* reaction W(C6H6)2(g) + 12/17 (CH3)3CNH2(g) → W(s) + 42/17 chd(g) + 6/17 N2(g), chd: 1,3-cyclohexadiene: optB88-vdW//rev-vdW-DF2 (remark: this method missed its lab check, putting depositions too far uphill) ΔE_elec of reaction -0.39 eV, free energy of reaction, ΔG_r, at 200 °C and a partial pressure of 1 bar for each gas -1.35 eV, free energy of reaction, ΔG_r, at 300 °C and a partial pressure of 1 bar for each gas -1.54 eV, free energy of reaction, ΔG_r, at 400 °C and a partial pressure of 1 bar for each gas -1.73 eV